Compound	System	Functional	Calculated widest band gap in the vicinity of the Fermi level [eV]	Calculated E_LUMO − E_HOMO [eV]
stillwellite-type BaBAsO5	neutral vacancy on the O sublattice (next to 1 As), simulation box of 24 atoms	optB88-vdW	4.039	4.039